Simulation summary

Crystal & Method & Remark & Result \\
\hline
interface of GaSb with Ga$_{0.1875}$Al$_{0.8125}$Sb, coherently strained to (001)-oriented GaSb & HSE06+SOC & - & electron barrier from the first layer into the second 0.417 eV; hole barrier from the first layer into the second 0.365 eV; calculated first layer's gap 0.589 eV; calculated second layer's gap 1.371 eV \\
interface of Al$_{0.8125}$In$_{0.1875}$P with GaP, coherently strained to (001)-oriented GaP & HSE06+SOC & - & electron barrier from the first layer into the second 0.529 eV; hole barrier from the first layer into the second -0.383 eV; calculated first layer's gap 2.072 eV; calculated second layer's gap 2.218 eV \\
interface of LaAlO$_3$ with YSc$_{0.25}$Al$_{0.75}$O$_3$, coherently strained to (001)-oriented LaAlO$_3$ & a dielectric-dependent hybrid+SOC & this method failed a lab check: barrier for electrons & electron barrier from the first layer into the second 1.625 eV \\
interface of Al$_{0.875}$In$_{0.125}$N with Ga$_{0.25}$Al$_{0.75}$N, coherently strained to (0001)-oriented AlN & HSE06+SOC & - & electron barrier from the first layer into the second 0.367 eV; calculated first layer's gap 4.462 eV; calculated second layer's gap 5.042 eV \\